DFT (PBEsol) predicts that Mg2SeTe (space group I-42d) has a formation enthalpy of -1.0 eV atom⁻¹.

HSE06 hybrid DFT gives Ti6Mo2CuNi3 (space group I4mm, tetragonal) a formation enthalpy of -0.2 eV atom⁻¹.